Calculated properties

crystal	system	method	remark	vacuum level (VL) shift due to the adsorbate, referenced to the adsorbate-free surface [eV]
amorphous SiO2 surface with OH at an areal density of 4.1 nm⁻²	adsorbed product of the step O-H* + BCl3 → O-BCl2* + HCl, coverage 0.69 per nm²	r2SCAN on r2SCAN+rVV10 geometries	one small patch, and a learned potential made the glass; the surface is metastable, as it has a lower form; the product may have lower forms	0.34